DFT results

Task: estimate the r2SCAN+rVV10 result for one W atom on free-standing pristine graphene sheet under 4% biaxial tension (adsorbed state, relaxed) (remark: the spin state depends on the k-mesh).
Answer: Hirshfeld magnetic moment of W 4.89 Bohr magnetons and total magnetic moment 6 Bohr magnetons